Simulation summary

Formula & System & Method & Remark & Result \\
\hline
N vacancy in the near-interface region of Si$_{3}$N$_{4}$ on polar-face GaN & Si$_{3}$N$_{4}$/GaN interface #1 (Ga-polar, (0001)), 1.2 Å on the amorphous Si$_{3}$N$_{4}$ side & DFT-r2SCAN & one site in one model; one charge is only metastable; the glass itself may hold the carrier; the same calculation in HSE06 missed its lab check & thermodynamic charge transition level ε(+3/+2) referenced to the GaN valence band maximum 0.50 eV; thermodynamic charge transition level ε(+3/+1) referenced to the GaN valence band maximum 0.25 eV; thermodynamic charge transition level ε(+2/+1) referenced to the GaN valence band maximum -0.01 eV \\
(110)-oriented ZnF$_{2}$ surface & ligand transfer F* + NbCl5 → Cl* + NbFCl4, which hands Cl to a top Zn atom (originally bonded to 5 F), 1.65 nm² supercell & transition-state theory on ωB97M-V//r²SCAN+rVV10 & r2SCAN+rVV10 missed its lab check on barriers; a higher saddle may lie on the way; a lower path may exist; the products lie above the transition state; the saddle may be that of another motion & log10 of the first-order rate constant in s⁻¹ for reaction of the adsorbed reactant at 150 °C 5.6; log10 of the first-order rate constant in s⁻¹ for reaction of the adsorbed reactant at 250 °C 7.0; log10 of the first-order rate constant in s⁻¹ for reaction of the adsorbed reactant at 350 °C 7.9 \\
V_N near the HfO$_{2}$/GaN(0001) interface & depth 6.2 Å in GaN, interface 2 = N-polar (000$\bar{1}$) GaN meeting HfO$_{2}$, 4 Ga nearest neighbours & DFT-HSE06 & one site in one model; a metastable level; this method missed its lab check & (+2/+1) charge transition level above the VBM of amorphous HfO$_{2}$ 1.12 eV; E$_{C}$ − E$_{t}$ (+2/+1, a-HfO$_{2}$) 4.43 eV \\
4-layer GaS with AbbA CaaC AccA CaaC stacking & stacking sequence read from the bottom up, capital letters denote anions & DFT (LDA) & not checked against measurements & ⟨φ⟩_2 − ⟨φ⟩_1 (layer averages of the electrostatic potential at the atoms, numbered from the lowest layer) 30.1 mV; ⟨φ⟩_3 − ⟨φ⟩_2 (layer averages of the electrostatic potential at the atoms, numbered from the lowest layer) 0.3 mV; ⟨φ⟩_4 − ⟨φ⟩_3 (layer averages of the electrostatic potential at the atoms, numbered from the lowest layer) -6.2 mV \\
polar o-HfO$_{2}$ with 12.5% of the cations replaced by Ti & Hf$_{28}$Ti$_{4}$O$_{64}$ SQS (one configuration), (001) film strained biaxially by -2%, collective polarization reversal with role reversal of polar and spacer layers & r²SCAN+rVV10 & not checked against measurements & polarization switching barrier 93.1 meV per formula unit; energy of the switched state relative to the initial state, with the dopant sites unchanged 0.0 meV per formula unit; P$_{s}$ along c (ΔP/2) 62.9 μC/cm2 \\
amorphous gallium zinc oxide with an atomic Ga:Zn ratio of 1:5 & Zn atom (bonded to 3 O and 1 H; to 4 O without the defect; 1.92 Å from the defect) at an O vacancy holding one H (charge +1; as H on metal; the missing O was bonded to 1 Ga and 2 Zn; nearest metals Ga at 1.7 Å, Zn at 1.9 Å, Zn at 2.1 Å, Ga at 3.2 Å and Zn at 3.2 Å) & DFT-r2SCAN & such values missed their lab check; a learned potential made the glass & ⁶⁷Zn quadrupolar coupling constant C_Q 33.9 MHz; EFG asymmetry parameter η 0.16 \\
amorphous gallium zinc oxide with an atomic Ga:Zn ratio of 5:1 & O atom (neighbours Ga at 1.83 Å (which has 4 O), Ga at 1.88 Å (5 O), Zn at 2.04 Å (5 O), Ga at 2.13 Å (5 O)), quenched sample no. 6, free of defects & LAK ΔSCF on r²SCAN geometries & not checked against measurements; a learned potential made the glass & O 1s core-level shift (CLS) from the mean O binding energy in the pristine film -0.06 eV \\
a free-standing (001) film of 6 cation layers cut from antipolar orthorhombic (Pbca) HfO2 & indexed on a 10.0 × 5.2 × 5.0 Å cell, bare, doped with 2 Al for Hf and 1 O vacancy per 52 Å² cell, dopants in the outermost cation layer & r²SCAN on r²SCAN+rVV10 geometries & not checked against measurements & energy of solution with corundum consumed and monoclinic HfO$_{2}$ released 0.101 eV per Al; change in the vacuum level difference across the slab relative to the undoped slab (surface closer to the dopants minus surface farther away) -0.88 eV \\
amorphous indium zinc oxide with an atomic In:Zn ratio of 1:5 & Zn atom (bonded to 4 O; 2.05 Å from the defect) at an O vacancy (charge +2; the missing O was bonded to 4 Zn; nearest metals Zn at 2.0 Å, Zn at 2.1 Å, Zn at 2.3 Å, Zn at 2.5 Å and Zn at 3.3 Å) & DFT-r2SCAN & such values missed their lab check; a learned potential made the glass; includes a lasting rearrangement of the glass & ⁶⁷Zn quadrupolar coupling constant C_Q 18.0 MHz; EFG asymmetry parameter η 0.72 \\
Si$_{0.5}$Ge$_{0.5}$(100)-(2×1) slab whose dimer atoms each carry one H & Si atom (in Cl5Si2; bonded to 2 Cl and Si, and to Si of the surface) of the adsorbed product of the step Si-H* + Si2Cl6 → Si-Si(SiCl3)Cl2* + HCl (SiCl3 = trichlorosilyl), 0.82 nm⁻² coverage & PBEsol ΔSCF on r²SCAN+rVV10 geometries & its lab check passed, but had no case like this; one random arrangement of the alloy; the product may have lower forms & E$_{B}$(Si 2p3/2) (adsorbate-free surface E$_{vac}$ = 0, calibrated to one experimental line) 106.16 eV; ΔBE(Si 2p3/2) vs. the substrate peak 2.08 eV \\
first transition state in the aqueous cleavage of the Sn-O bond of Sn(CH3)(OH)2-OSn(OH)2CH3 (a cluster model of a tin-oxo resist) by H2O2 (keeping its O-O bond) & 3 further explicit waters, etchant at 1 mol/L, a path on which the metal first binds the new group; at this point: Sn-O forms & B3LYP-D4/C-PCM & - & Sn(central)–O(leaving) bond length 2.185 Å; imaginary frequency (absolute value) 44 cm⁻¹; internuclear distance of the nascent Sn–O bond 3.261 Å; angle between the incoming and leaving groups at the reaction center 74 degrees \\
amorphous In-Zn oxide (In:Zn = 2:1) & In atom (with a share of the trapped electrons; neighbours O at 2.05, 2.17, 2.19 and 2.40 Å; nearest metal In at 2.94 Å; 1.55 Å from the defect) at an O vacancy (charge 0; the missing O was bonded to 2 In and 1 Zn; nearest metals In at 1.5 Å, In at 1.9 Å, Zn at 2.1 Å, Zn at 3.6 Å and In at 3.6 Å) & DFT-r2SCAN & not checked against measurements; a learned potential made the glass; includes a lasting rearrangement of the glass; with the core hole its sign may differ & initial-state In 1s core-level binding energy shift relative to the In average in the defect-free film 0.23 eV; change in the atom's initial-state In 1s binding energy on introducing the defect 0.29 eV \\
gaseous Te(OH)(OtBu) & name: (tert-butoxo)(hydroxo)tellurium & G0W0@ωB97X-D3(BJ)//ωB97X-D3(BJ) & not checked against measurements & IE of occupied level 2, numbered from the top with degenerate levels merged 10.4 eV; IE of occupied level 3, numbered from the top with degenerate levels merged 10.8 eV; IE of occupied level 4, numbered from the top with degenerate levels merged 12.1 eV; IE of occupied level 5, numbered from the top with degenerate levels merged 12.6 eV; IE of occupied level 6, numbered from the top with degenerate levels merged 13.0 eV; IE of occupied level 7, numbered from the top with degenerate levels merged 13.1 eV \\
amorphous Si$_{3}$N$_{4}$ surface with 4.3 F/nm² and 4.3 NH/nm² & etch step (*N)2(*NH)SiF + HCl(g) → (*N)(*NH)SiClF + *NH (HCl breaking the Si-N back bond (to *N)), site: Si, initial bonds: F 1.59 Å, N 1.69 Å, N 1.80 Å, N 1.84 Å, bond broken: 1.80 Å, cell area: 1.16 nm² & RPBE//r²SCAN+rVV10 & not checked against measurements; one patch of a glass that a learned potential made; one site of one small amorphous model; the surface is metastable, as it has a lower form & adsorption energy E$_{ads}$ before reaction (negative = exothermic) -0.06 eV; reaction energy from separated reactants to product at the most favorable site found -1.05 eV \\
α-quartz SiO$_{2}$ & $\mathrm{F_{O}}$-$\mathrm{H_{i}}$ pair, M$_{tot}$ = 0 μ_B at q = +2, M$_{tot}$ = 1 μ_B at q = +1, metastable state at q = +1 & r²SCAN + one-dimensional multiphonon theory with HSE06 coupling & one charge is never the lowest (negative U); the pair isn't bound at some charges; the carrier changes its orbital on the way; one vibration describes it poorly; from an extrapolated curve; near or past the s-wave limit, so it only shows fast capture; such values missed their lab check badly, and real capture can be far faster & σ$_{n}$ (direct multiphonon, 300 K, q = +2) 1e-12 cm² \\
amorphous In-Ga-Zn oxide (In:Ga:Zn = 2:1:1) & Ga atom (neighbours O at 1.95, 1.96, 1.97, 2.11 and 2.13 Å; H at 1.61 Å; nearest metal Zn at 2.77 Å; 1.61 Å from the defect) at interstitial H (charge -1; as H on metal; nearest metals Ga at 1.6 Å, In at 2.6 Å, Ga at 2.7 Å, Zn at 2.7 Å and Ga at 2.8 Å) & LAK on r²SCAN geometries & such values missed their lab check; a learned potential made the glass; usually not the lowest form at this charge & C_Q(⁷¹Ga) -26.1 MHz; EFG asymmetry parameter η 0.25 \\